Calculated properties

r²SCAN with HSE06 band edges predicts that Cl on O's site in Sr2Ge3O8 (space group C2/m) (site 4i at 0.4 0 0.53, in the growth that favours it most) (remark: further charges may be stable) has a formation energy with Fermi level at valence band top (charge +1) of -1.45 eV and a formation energy with Fermi level at valence band top (charge -1) of 7.10 eV.